[DFT (r2SCAN)] BaAu2F8 (I-4): distance to the next valence band = 0.00 eV
[DFT (r2SCAN)] SnAlCsF6 (Cm): distance to the next valence band = 1.85 eV
[r2SCAN+rVV10] K2GeSe4 (P21/c): distance to the next valence band = 0.00 eV
[DFT (r2SCAN)] Ca3N2 (C2/m): distance to the next valence band = 0.09 eV
[r2SCAN+rVV10] Bi2Tl4S5 (Pnma): distance to the next valence band = 0.00 eV
[r2SCAN+rVV10] Na2Pb3ThS6 (C2/m): distance to the next valence band = 0.29 eV
[r2SCAN+rVV10] C6H10NO5P (P-1): distance to the next valence band = 0.03 eV
[DFT (r2SCAN)] KSbIF3 (P-1): distance to the next valence band = 0.01 eV
[DFT (r2SCAN)] skutterudite Os4ThP12: distance to the next valence band = 0.51 eV
[DFT (r2SCAN)] Al6Cd4PoO12 (I-43m): distance to the next valence band = 0.00 eV
[DFT (r2SCAN)] BaCl2O8 (Fddd): distance to the next valence band = 0.00 eV
[r2SCAN+rVV10] SnSe (R3m): distance to the next valence band = 2.40 eV
[r2SCAN+rVV10] HoSrCsCl6 (P312): distance to the next valence band = 0.00 eV
[DFT (r2SCAN)] ABW-type AlRbSiO4: distance to the next valence band = 0.00 eV
[DFT (r2SCAN)] CdAuO2 (P-1): distance to the next valence band = 0.46 eV
[r2SCAN+rVV10] Tl2CsSbCl6 (R3): distance to the next valence band = 0.45 eV